Task: estimate the DFT (PBEsol) result for AlInO3 (space group P6_3/mmc, hexagonal) (ε_biax = -1% in the (0001) plane).
Answer: strain normal to the (0001) plane 0.866 %